Calculated properties

[DFT-r2SCAN] amorphous indium gallium zinc oxide with an atomic ratio of In:Ga:Zn = 3:2:1, O atom (bonded to 3 In; to 4 In without the defect; 3.74 Å from the defect) at an O vacancy holding one H (charge -1; as H on metal; the missing O was bonded to 2 In and 2 Ga; nearest metals Ga at 2.0 Å, In at 2.1 Å, In at 2.2 Å, Ga at 2.2 Å and In at 3.5 Å) (remark: not checked against measurements; a learned potential made the glass; metals trap two of the electrons, and in HSE06 such forms are almost never as stable as charge +1; without the cell's charged background, about 0.2 eV higher per unit of positive charge; with the core hole its sign may differ): initial-state contribution to the O 1s binding energy shift from the average over O atoms in the defect-free film = -0.74 eV, change in the atom's initial-state O 1s binding energy on introducing the defect = -0.43 eV
[RPBE on r2SCAN geometries] RuTi in Pm3̄m, No. 221, ruthenium-site copper, rich limits from the elemental reference phases or the onset of spontaneous vacancy formation, neglecting secondary compound phases (remark: not checked against measurements): E_sol(Cu), Ru-rich, μ_Cu = E_bulk(Cu) = 1.56 eV, E_sol(Cu), Ti-rich, μ_Cu = E_bulk(Cu) = 0.08 eV
[PBEsol on HSE06 geometries] low quartz (silicon dioxide), fluorine at an interstitial site adjacent to hydrogen at an interstitial site, charge +1, spin 1/2, about C1 symmetry, nucleus: Si with 4 O at 1.59 to 1.69 Å, 1.69 Å from the atom with the most spin (remark: HSE06, which gave the structure, may spread the hole too far): Voronoi spin population of the atom = -0.007 electrons
[HSE06-D3(BJ)//r2SCAN+rVV10] a-WO₃ with 4.1 OH/nm² (W native oxide model), reaction O-H* + Mo(NtBu)2(NMe2)2 → O-Mo(NtBu)2(NMe2)* + HNMe2 (Mo(NtBu)2(NMe2)2 = bis(tert-butylimido)bis(dimethylamido)molybdenum), lateral cell area: 1.46 nm² (remark: not checked against measurements; one patch of a glass that a learned potential made; other bonds change too; the product isn't quite the equation's): net reaction energy with reactants and products at infinite separation = -1.88 eV
[DFT-r2SCAN] CuBe in Pm3̄m, No. 221, slip by 1/2[11̄1] on the (110) plane (remark: not checked against measurements): unstable stacking energy, atoms relaxed laterally as well as along the fault normal = 746 mJ/m², normalized displacement at the GSFE curve maximum, with sideways relaxation also allowed = 0.5
[harmonic transition-state theory on optB88-vdW//rev-vdW-DF2] the reaction SiH4* → SiH3* + H* on Mo(110) (remark: the same calculation in rev-vdW-DF2 missed its lab check on barriers; it probably has a faster way to split; no saddle was found on the path): log10(k_f/s⁻¹) at 200 °C = 13.0, log10(k_f/s⁻¹) at 300 °C = 13.1, log10(k_f/s⁻¹) at 400 °C = 13.1, log10(k_rev/s⁻¹) at 300 °C, per site at unit coverages = 9.5, log10 of the reactive sticking coefficient at 300 °C = 0.0
[HISS] Cl-decorated O vacancy near the interface of amorphous SiO₂ on amorphous InGaZnO₄, depth in a-SiO₂ = 1.6 Å, relative to interface 1 (remark: one site in one model; a nearby site is lower; a lower state of another sort isn't counted; includes a wider rearrangement of the stack; not checked against measurements): Cl binding energy at fixed charge state q = +1 (free-atom reference, positive = bound) = 6.18 eV
[ωB97M-V/SMD//B3LYP-D4] Si–Si bond cleavage in the SiGe cluster model SiH(GeH₃)(SiH₃)-SiH₃ by F⁻ in aqueous solution, 3 additional explicit H₂O, etchant at 1 mol L⁻¹, associative reaction path (remark: this method missed its lab check; no saddle was found, so a constrained structure stands in for it): free energy of the second transition state (Si–Si bond breaking) with respect to the isolated reactants at 25 °C = 104.6 kJ/mol
[DFT-r2SCAN] SiGe:Sb (F-43m, N_Sb = 3.7×10²⁰ cm⁻³, 1.56% of Si sites), atomically ordered alloy, neutral dopants on a regular lattice, r2SCAN cell of the dopant-free crystal, SOC off (remark: not checked against measurements): ΔE_VBM (doped minus undoped, host cores aligned) = -0.021 eV, unfolded spectral weight of the valence band maximum = 99 %, Sb character at the top of the valence band = 1.2 %, CBM shift upon doping, with host-core alignment = -0.032 eV, unfolded weight at the conduction band edge E_c = 99 %, Sb contribution to the conduction band minimum = 2.8 %
[CCSD(T)//PBE0-D3(BJ)] gas-phase reaction AlBr3(C2H4) → AlBr3 + C2H4: BDE at 298 K = 46.5 kJ/mol
[transition-state theory on HSE06-D3(BJ)//r2SCAN+rVV10] clean monoclinic ZrO₂(001) surface, etch step *Zr + *OH + HF(g) → *Zr-F + H2O(g) (HF turning OH into H2O; once the site has reacted with 1 HF), lateral cell area of 1.07 nm² (remark: not checked against measurements; a barrierless path may exist; a lower path may exist; the products lie above the transition state; the surface is metastable, as it has a lower form): lg(r/s⁻¹) per free surface site at 250 °C, starting from the gas at a pressure of 1 Torr = 3.7, lg(r/s⁻¹) per free surface site at 600 °C, starting from the gas at a pressure of 1 Torr = 3.3, log10 of the first-order rate constant in s⁻¹ for reaction of the adsorbed reactant at 25 °C = 3.0, log10 of the first-order rate constant in s⁻¹ for reaction of the adsorbed reactant at 250 °C = 7.3, log10 of the first-order rate constant in s⁻¹ for reaction of the adsorbed reactant at 600 °C = 9.5
[scalar-relativistic Hartree-Fock] isolated neutral Be–Cu diatomic system, ΔE = E_pair − ΣE_atom, lowest electronic state identified (remark: not checked against measurements): pair interaction energy at an interatomic distance of 0.1 Å = 8265.3 eV, pair interaction energy at an interatomic distance of 0.125 Å = 5763.6 eV, pair interaction energy at an interatomic distance of 0.15 Å = 4199.4 eV, pair interaction energy at an interatomic distance of 0.2 Å = 2400.1 eV, pair interaction energy at an interatomic distance of 0.25 Å = 1469.3 eV, pair interaction energy at an interatomic distance of 0.3 Å = 954.0 eV
[optB88-vdW//rev-vdW-DF2] dissociation of adsorbed CH₃CH₂CH into adsorbed CH₃CH₂C and an adsorbed H atom on Si-terminated PtSi(011) (axes b < a < c) (remark: not checked against measurements; the surface itself rearranges): reaction energy with each species adsorbed separately = 0.30 eV
[DFT-HSE06] beta-gallium(III) oxide, gallium vacancy, net charge -1, electron spin 1, Ga position with 4 × O at d_avg = 1.84 Å, defect symmetry ≈ C2h: net unpaired spin on all gallium atoms combined = -0.03 electrons, net unpaired spin on all oxygen atoms combined = 2.03 electrons
[DFT-r2SCAN] amorphous indium gallium zinc oxide with an atomic ratio of In:Ga:Zn = 1:2:1, O atom (of a hydroxyl; neighbours Ga at 1.87 Å (which has 4 O), In at 2.13 Å (5 O); H at 1.001 Å; 1.0 Å from the defect) at interstitial H (charge +1; as a hydroxyl; nearest metals In at 2.5 Å, Ga at 2.5 Å, In at 2.6 Å, Ga at 3.0 Å and Ga at 3.0 Å) (remark: not checked against measurements; a learned potential made the glass; includes a lasting rearrangement of the glass; without the cell's charged background, about 0.2 eV higher per unit of positive charge; with the core hole its sign may differ): initial-state contribution to the O 1s binding energy shift from the average over O atoms in the defect-free film = 0.59 eV, change in the atom's initial-state O 1s binding energy on introducing the defect = 0.36 eV
[ωB97M-V/SMD//B3LYP-D4] first intermediate of Si–O bond scission in Si(OSiH₃)₃-OSiH₃ (SiO₂ cluster model) by aqueous HF₂⁻, 3 further explicit waters, etchant at 1 mol/L, associative path; at this point: adduct: Si-O Wiberg bond order (bond to the leaving group) = 0.52, IAO atomic charge at the Si centre = 1.88 e, IAO charge on the leaving O = -1.00 e, Wiberg index of the Si–F bond just formed = 0.46